Simulation summary

Within DFT-r2SCAN, a thin (0001)-oriented layer of Fe3Sn intermetallic (approx. thickness 8 Å, Ga instead of the outermost Sn) is found to have a vacuum work function of 4.7 eV.
A 2D form of BiNbC2 (bismuth niobium carbide) (R3m, rhombohedral) (thickness 1 layer) was studied in vdW-DF (remark: doubtful: it includes the strain energy of another functional's geometry), where its heat of formation equals 0.7 eV per atom.
A 2D form of BiSb3Se3Te3 (Cm, monoclinic) (thickness 1 layer) was studied in PBE+D3(BJ) (remark: doubtful), where its electron affinity (EA) equals 4.7 eV.
A neutral indium-site vacancy (site 3 of 3) in AlIn3O6 (aluminum indium oxide) (R3, rhombohedral) (cell size N_atoms = 40) was studied in DFT-PBE, where its net spin magnetisation per cell equals 2.998 Bohr magnetons and its largest atomic spin magnetic moment equals 0.399 Bohr magnetons.
Within MS2, P substituting for Sb in HgSb2O6 (P-31m) (1 in 6) is found to have a computed largest energy gap near the Fermi level of 0.713 eV and a computed highest occupied to lowest unoccupied eigenvalue gap of 0.713 eV.
Substitutional arsenic on the carbon site in 2H-SiC (1/24 substitution) was studied in DFT-r2SCAN, where its substitution energy equals 4.9 eV.
Within DFT-PBEsol, a (010)-oriented surface of Ga3As2Sb (Imm2, orthorhombic) (6.2-Å-thick slab) is found to have an E_surf of 0.7 J/m2.
Within DFT-r2SCAN, La3Y3Ta2O14 (lanthanum yttrium tantalum oxide) (Pm, monoclinic) is found to have a hole effective mass mh* harmonically averaged over directions of 1.992 m₀.
Within HSEsol, GaAlAs2 (gallium aluminum arsenide) (P3m1, trigonal) is found to have a computed VBM–CBM gap of 1.7 eV.
A thin (100)-oriented layer of WMoSi4 (tungsten molybdenum silicide) (~8 Å thick ({001} of the parent tetragonal lattice), outermost Si replaced by Ge) was studied in DFT-PBE, where its electronic DOS in a window of about ±0.2 eV centered on the Fermi energy equals 0.590 states/eV per atom.
KNaIn2Te4 (potassium sodium indium telluride) (I422, tetragonal) was studied in mBJ, where its hole effective mass mh* harmonically averaged over directions equals 0.675 m₀.
Within DFT-r2SCAN, SnSi3GeC3 (Cm, monoclinic) is found to have a density of 4.551 g/cm^3, an average nearest-neighbour interatomic distance of 1.989 angstrom, a length of lattice vector a of 11.25 angstrom, a lattice constant b of 3.407 angstrom, a cell parameter along the c axis of 6.022 angstrom and a β (conventional cell) of 99.71 °.